Simulation summary

1. PbSnS2 in Pmc21: r2SCAN+rVV10 incompressibility 37 GPa
2. tetragonal Er₂TeO₆ in P4₂/mnm, #136: r2SCAN incompressibility 177 GPa
3. tetragonal ZrTaN in P4/nmm, #129: r2SCAN incompressibility 225 GPa
4. La2O2(SO4) in C2/c: r2SCAN+rVV10 incompressibility 117 GPa